Simulation summary

Within DFT-PBEsol, Zr3AlB [Pm-3m] is found to have an energy of formation of -0.37 eV per atom.
TiNbCoNiCu<sub>2</sub> [P-3m1, No. 164] (2 + 2 superlattice) was studied in DFT-PBEsol, where its energy of formation equals -0.09 eV per atom.
Heusler TiFe<sub>2</sub>Al was studied in PET-OMat-S (machine-learned potential), where its energy of formation equals -0.45 eV per atom.
Within RPA@r²SCAN, MoCr<sub>5</sub> [Cmmm, No. 65] is found to have an energy of formation of 0.05 eV per atom.
Within SOGGA, BaLu<sub>2</sub>O<sub>2</sub> [I4/mmm, No. 139] is found to have an energy of formation of -2.26 eV per atom.
TaNbS4 [P3m1] (4 + 4 superlattice) was studied in HSE06+D3(BJ), where its energy of formation equals -1.27 eV per atom.
Cu2SnSTe2 [Imm2] was studied in DFT-HSE06, where its energy of formation equals -0.28 eV per atom.
Within r²SCAN+rVV10, Cd<sub>3</sub>S<sub>2</sub>Se [Cc, No. 9] is found to have an energy of formation of -0.78 eV per atom.
CuInSeS [I2<sub>1</sub>2<sub>1</sub>2<sub>1</sub>, No. 24] (1 + 1 superlattice) was studied in N12, where its energy of formation equals -0.40 eV per atom.
Ni<sub>4</sub>Si [Cmmm, No. 65] was studied in DFT-r2SCAN, where its energy of formation equals -0.17 eV per atom.
Within DFT-HSE06, Y<sub>4</sub>AgAuMg<sub>2</sub> [P4/mmm, No. 123] (1 + 1 superlattice) (remark: doubtful: it includes the strain energy of another functional's geometry) is found to have an energy of formation of -0.34 eV per atom.
Sr<sub>2</sub>AgPdAu<sub>8</sub> [P-6m2, No. 187] (1 + 1 superlattice) was studied in MS-B86bl (remark: doubtful: it includes the strain energy of another functional's geometry), where its energy of formation equals -0.48 eV per atom.